Computed values

The Co–vacancy pair (Co$_\text{Ag}$–Va$_\text{Ag}$) in cubic Ag (silver) [Fm-3m, no. 225] (ground-state configuration along the migration path) was studied in r²SCAN (remark: a rival form or path lies close; the same calculation in PBEsol missed its lab check), where its lowest eigenvalue of the elastic dipole tensor (positive for lattice expansion) equals -6.6 eV, its median of the three elastic dipole tensor eigenvalues (positive when the crystal tends to expand) equals -6.5 eV and its highest principal component of the elastic dipole tensor, P$_{max}$ (positive for expansion of the host) equals -6.5 eV.

B in an interstitial position in orthorhombic Si$_{2}$N$_{2}$O (disilicon dinitride oxide) [Cmc2$_{1}$, no. 36] (ground-state configuration along the migration path) was studied in PBEsol (remark: not checked against measurements), where its lowest eigenvalue of the elastic dipole tensor in charge state -1, with the Fermi level at the VBM (positive for lattice expansion) equals 3.2 eV, its intermediate principal double-force moment of the defect (elastic dipole, positive = expansive), charge -1, Fermi level at the top of the valence band equals 7.5 eV and its maximum principal elastic dipole, charge -1, E$_{F}$ − E$_{VBM}$ = 0 (positive for expansion) equals 19.6 eV.

Within DD-r2SCAN, the O–vacancy complex (O$_\text{P}$–Va$_\text{Ga}$) in cubic gallium phosphide (lowest-energy structure taken separately for each charge) (remark: not checked against measurements) is found to have a lowest eigenvalue of the elastic dipole tensor in charge state -2, with the Fermi level at the VBM (positive for lattice expansion) of -16.1 eV, an intermediate principal double-force moment of the defect (elastic dipole, positive = expansive), charge -2, Fermi level at the top of the valence band of -16.1 eV and a maximum principal elastic dipole, charge -2, E$_{F}$ − E$_{VBM}$ = 0 (positive for expansion) of -8.6 eV.

The Al–F complex (Al$_\text{Hf}$–F$_\text{O}$) in ferroelectric orthorhombic hafnium oxide (lowest-energy structure taken separately for each charge) was studied in r²SCAN (remark: not checked against measurements), where its lowest eigenvalue of the elastic dipole tensor in charge state 0 (positive for lattice expansion) equals -7.3 eV, its median of the three elastic dipole tensor eigenvalues for the defect with charge 0 (positive when the crystal tends to expand) equals -3.7 eV and its maximum eigenvalue of the elastic dipole tensor P$_{ij}$ for q = 0 (positive = expansive) equals 2.8 eV.

Within DD-r2SCAN, Bi substituting for Si in α-quartz silica (lowest-energy structure taken separately for each charge) (remark: the supercell may bias an open shell's anisotropy; not checked against measurements) is found to have a lowest eigenvalue of the elastic dipole tensor in charge state 0 (positive for lattice expansion) of -1.3 eV, a median of the three elastic dipole tensor eigenvalues for the defect with charge 0 (positive when the crystal tends to expand) of 6.1 eV and a maximum eigenvalue of the elastic dipole tensor P$_{ij}$ for q = 0 (positive = expansive) of 9.5 eV.

Interstitial Hf in C [Fd-3m] (in the lowest form on its migration path) was studied in r²SCAN (remark: a rival form or path lies close; this method missed its lab check), where its lowest eigenvalue of the elastic dipole tensor in charge state 0 (positive for lattice expansion) equals 30.6 eV, its median of the three elastic dipole tensor eigenvalues for the defect with charge 0 (positive when the crystal tends to expand) equals 86.4 eV and its maximum eigenvalue of the elastic dipole tensor P$_{ij}$ for q = 0 (positive = expansive) equals 109.2 eV.

Interstitial O next to interstitial O in hexagonal La2O3 [P-3m1] (in its lowest form at each charge) was studied in r²SCAN (remark: not checked against measurements), where its lowest eigenvalue of the elastic dipole tensor in charge state -2, with the Fermi level at the VBM (positive for lattice expansion) equals 11.4 eV, its intermediate principal double-force moment of the defect (elastic dipole, positive = expansive), charge -2, Fermi level at the top of the valence band equals 22.3 eV and its maximum principal elastic dipole, charge -2, E$_{F}$ − E$_{VBM}$ = 0 (positive for expansion) equals 24.8 eV.

The O–vacancy complex (O$_\text{N}$–Va$_\text{Si}$) in β-silicon nitride [P6$_{3}$/m, no. 176] (lowest-energy structure taken separately for each charge) was studied in HSE06 (remark: not checked against measurements), where its lowest eigenvalue of the elastic dipole tensor in charge state -3, with the Fermi level at the VBM (positive for lattice expansion) equals -0.4 eV, its intermediate principal double-force moment of the defect (elastic dipole, positive = expansive), charge -3, Fermi level at the top of the valence band equals 9.6 eV and its maximum principal elastic dipole, charge -3, E$_{F}$ − E$_{VBM}$ = 0 (positive for expansion) equals 11.7 eV.